DFT results

Compound & Case & Theory & Remark & Energy of mixing from SiSSe and SnSSe as such sheets [meV/atom] \\
\hline
SnSi3S4Se4 & 2D form & LDA & doubtful: the cell and its end members may not have kept one structure & 39.71 \\